Relaxed structures from a DFT study of these cases:
- trimethoxy(phenyl)silane adsorbed on amorphous Al2O3 with 7.2 OH per nm²
- the reaction O-H* + SiPh(OMe)3 → O-SiPh(OMe)2* + MeOH (SiPh(OMe)3 = trimethoxy(phenyl)silane) on amorphous Al2O3 with 7.2 OH per nm²
- the reaction SiPh(OMe)3 → SiPh(OMe)2* + OMe* (with one of the surface's OH pulled off it and onto the Si, so that the unit has no bond to the surface; SiPh(OMe)3 = trimethoxy(phenyl)silane) on amorphous Al2O3 with 7.2 OH per nm²

They can include metastable forms and reference structures, such as a clean host or a free molecule. Learned potentials proposed many of the starting structures, and made any amorphous part.

A slab (Al72H28O122), relaxed in r2SCAN+rVV10 with the first 104 atoms held:
222
Lattice="14.9465 0 0 -0.4733 14.8365 0 0 0 35" pbc="T T F"
H 10.179 3.767 6
H 2.469 11.185 6
H 1.038 0.044 6.198
H 8.275 7.462 6.198
H 3.041 3.541 6.731
H 10.277 10.959 6.731
O 0.355 0.411 6.761
O 10.582 3.503 6.828
O 7.592 7.829 6.761
O 2.872 10.921 6.828
H 12.92 3.476 7.071
H 5.21 10.894 7.071
O 3.419 3.941 7.52
O 10.655 11.36 7.52
H 5.532 0.909 7.611
H 12.769 8.327 7.611
O 12.959 4.206 7.703
H 6.51 6.627 7.696
O 5.249 11.624 7.703
H 13.746 14.045 7.696
O 0.908 3.279 7.923
O 9.609 5.759 7.856
O 8.144 10.697 7.923
O 1.899 13.177 7.856
O 2.869 1.349 8.008
O 5.553 1.782 8.013
O 10.106 8.767 8.008
O 12.79 9.2 8.013
O 9.796 0.95 8.106
Al 0.861 1.464 8.097
Al 9.611 2.621 8.104
O 7.967 3.343 8.13
Al 11.228 4.802 8.081
O 2.086 8.368 8.106
Al 8.097 8.882 8.097
Al 1.901 10.039 8.104
O 0.257 10.761 8.13
Al 3.518 12.22 8.081
O 6.422 5.827 8.281
O 13.659 13.245 8.281
Al 8.092 5.105 8.485
Al 0.382 12.523 8.485
Al 4.02 2.601 8.626
O 11.853 6.381 8.639
Al 11.257 10.019 8.626
O 4.143 13.8 8.639
O 14.058 1.818 8.656
O 6.348 9.236 8.656
Al 2.06 4.405 8.78
Al 10.14 7.227 8.85
Al 9.296 11.824 8.78
Al 2.43 14.646 8.85
Al 14.329 3.702 8.858
Al 6.62 11.12 8.858
O 3.364 5.818 9.201
O 10.6 13.236 9.201
Al 6.812 2.434 9.336
O 10.482 3.667 9.326
Al 14.048 9.853 9.336
O 2.772 11.086 9.326
Al 10.332 0.011 9.432
O 1.192 0.202 9.424
Al 2.622 7.429 9.432
O 8.428 7.62 9.424
O 5.396 3.583 9.509
O 0.506 5.039 9.528
Al 5.085 5.312 9.5
O 12.633 11.001 9.509
O 7.743 12.458 9.528
Al 12.322 12.73 9.5
O 2.82 3.28 9.972
O 10.057 10.698 9.972
Al 12.64 7.015 10.114
Al 4.93 14.433 10.114
O 6.635 0.832 10.174
Al 13.199 1.684 10.16
O 8.344 5.219 10.245
O 13.872 8.251 10.174
Al 5.489 9.102 10.16
O 0.634 12.638 10.245
O 11.574 0.961 10.329
O 3.864 8.38 10.329
O 13.266 3.426 10.36
O 5.556 10.844 10.36
O 3.74 0.205 10.503
O 10.977 7.623 10.503
O 8.234 2.634 10.619
O 0.524 10.052 10.619
Al 7.493 6.852 10.739
O 1.411 7.275 10.674
Al -0.216 14.27 10.739
O 8.648 14.694 10.674
Al 9.451 3.925 10.782
Al 1.741 11.344 10.782
O 5.783 6.028 10.955
O 13.02 13.446 10.955
O 13.334 5.786 11.122
O 5.624 13.205 11.122
Al 0.322 5.853 11.183
Al 7.559 13.271 11.183
O 14.385 0.993 11.252
O 6.675 8.411 11.252
Al 7.978 1.094 11.604
Al 0.268 8.512 11.604
Al 2.661 3.553 11.643
Al 9.899 10.971 11.643
Al 12.512 4.328 11.701
Al 4.802 11.747 11.701
O 10.707 4.464 11.953
O 2.997 11.883 11.953
Al 2.94 0.411 12.088
Al 11.051 0.921 12.083
Al 10.177 7.829 12.088
Al 3.341 8.339 12.083
O 1.126 4.377 12.192
O 8.62 6.932 12.21
O 8.363 11.795 12.192
O 0.91 14.35 12.21
O 4.003 4.339 12.502
O 11.24 11.757 12.502
O 9.552 1.701 12.569
O 2.817 2.099 12.576
O 0.146 6.92 12.621
O 1.842 9.119 12.569
O 10.055 9.517 12.576
O 7.383 14.338 12.621
O 12.364 2.045 12.664
Al 5.187 5.751 12.688
O 4.654 9.464 12.664
Al 12.424 13.169 12.688
O 6.639 1.695 12.771
O 13.876 9.113 12.771
Al 13.957 1.242 12.898
Al 6.247 8.66 12.898
O 3.726 6.922 13.063
O 10.963 14.34 13.064
O 11.38 7.191 13.179
O 3.671 14.609 13.178
O 6.647 4.771 13.322
O 13.884 12.189 13.323
O 12.703 4.534 13.511
O 6.233 7.07 13.533
O 4.993 11.953 13.511
O 13.47 14.487 13.533
Al 7.822 6.294 13.712
Al 0.112 13.711 13.712
Al 5.424 0.788 13.783
Al 6.65 3.112 13.831
Al 10.84 4.871 13.809
Al 12.66 8.206 13.784
Al 13.886 10.53 13.832
Al 3.129 12.29 13.809
Al 0.685 3.844 13.872
Al 7.921 11.262 13.872
O 14.489 2.511 13.962
Al 3.674 3.436 14.049
O 6.778 9.93 13.962
Al 10.91 10.853 14.048
Al 9.487 2.059 14.312
O 9.112 5.169 14.345
Al 0.34 6.879 14.325
Al 1.777 9.477 14.312
O 1.402 12.586 14.344
Al 7.577 14.298 14.325
O 5.064 2.455 14.498
Al 12.558 2.796 14.46
O 10.8 3.18 14.533
O 12.3 9.873 14.498
Al 4.848 10.214 14.46
O 3.09 10.599 14.533
H 8.692 4.256 14.659
H 0.981 11.674 14.659
O 8.082 2.935 14.797
O 2.058 3.126 14.788
O 0.11 5.204 14.806
O 0.371 10.352 14.798
O 9.294 10.544 14.787
O 7.347 12.623 14.806
O 1.335 0.051 14.921
O 9.499 0.335 14.88
O 3.968 5.086 14.909
Al 3.505 6.982 14.933
O 13.626 7.218 14.919
O 8.571 7.469 14.922
O 1.788 7.753 14.88
O 11.204 12.503 14.909
Al 10.742 14.4 14.933
O 5.917 14.637 14.919
Al 13.165 5.438 15.095
Al 5.455 12.857 15.094
O 12.308 1.101 15.175
O 4.598 8.519 15.175
O 11.39 5.756 15.342
O 3.68 13.175 15.342
Al 1.534 1.643 15.653
Al 8.772 9.061 15.654
O 13.115 3.794 15.942
H 4.011 5.036 15.882
Al 9.867 6.52 15.863
O 5.404 11.213 15.942
H 11.246 12.453 15.881
Al 2.157 13.939 15.865
H 12.621 0.988 16.081
H 4.908 8.407 16.082
H 13.919 3.407 16.347
H 6.209 10.826 16.347
O 3.037 0.884 16.365
O 10.275 8.302 16.363
O 3.591 6.678 16.693
O 10.83 14.095 16.693
O 0.341 2.192 16.789
O 7.579 9.612 16.79
H 3.609 1.169 17.078
H 10.844 8.586 17.079
O 9.173 5.875 17.292
H 2.999 7.141 17.284
O 1.463 13.292 17.292
H 10.241 14.559 17.286
H 9.302 4.96 17.537
H 1.585 12.376 17.534
H 0.174 1.664 17.571
H 7.408 9.081 17.57
